DFT-r2SCAN run on Cs2Al2P2S (C2/m) finished: cell volume per atom = 28.0 Å3/atom
PBEsol on HSE06 bands + spin-orbit coupling run on HfAuAl (F-43m), -0.5% biaxial strain in the (001) plane finished: isotropically averaged electron mobility μe at 300 K = 370.1 cm²/Vs, mean μe in the strained plane at 300 K = 362.6 cm²/Vs, 300 K electron mobility, perpendicular to the plane of strain = 385.2 cm²/Vs
HSE12 run on In4Al3N6As (R3m) finished: electronic DOS in a window of about ±0.4 eV centered on the Fermi energy = 0.034 states/eV per atom
DFT-PBEsol run on trinickel aluminide (Fm-3m) (remark: without LO-TO splitting) finished: ω_max(Γ) = 333 1/cm
DFT-PBEsol run on ordered Mg0.5Zn0.5O (P-4m2), at 15 GPa finished: cell volume per atom = 10.1 Å3/atom
vdW-DF2 run on ZrNbS3Te (P3m1) finished: cell volume per atom = 25.8 Å3/atom
r2SCAN+D3(BJ) run on ZrPt2S2Se4 (P3m1), +3% shear, axes [11-20] and [1-100] (remark: without LO-TO splitting) finished: ω_max(Γ) = 326 1/cm
HISS run on Zr2Ti2GeSi (P4mm) finished: compression modulus = 144 GPa
PET-OMat-S (machine-learned potential) run on ordered Ge0.75Si0.25 (P-4m2), at 4 GPa finished: average κL at 300 K = 52.32 W/m-K, phonon thermal conductivity perpendicular to the c-axis at 300 K = 53.95 W/m-K, c-axis component of the lattice thermal conductivity tensor at 300 K = 49.07 W/m-K, isotropic average of the lattice thermal conductivity tensor at 300 K in the absence of isotopic disorder = 59.09 W/m-K
PET-OMat-S (machine-learned potential) run on PdV (Pm-3m) (remark: doubtful: the cell is unstable against strain in DFT) finished: elastic constant C11 = 138.2 GPa, elastic constant C12 = 183.1 GPa, elastic constant C44 = 84.28 GPa
DFT-r2SCAN run on IrRu3 (Pm-3m) finished: intrinsic resistivity at 300 K = 7.8 μΩ cm
DFT-HSE06 run on Hg4SSe2Te (R3m) finished: ΔEf = -0.27 eV atom⁻¹